Computed values

| formula | symmetry | system | functional | result |
|---|---|---|---|---|
| tetragonal La2Be2TiO7 | P-42_1m | compare: mixture | LDA | volume in LDA 11.88 Å³ per atom; formation energy in LDA -3.470 eV per atom |
| NbI3 | C2/m | - | r2SCAN+rVV10 | net magnetic moment 0.0 μB/atom |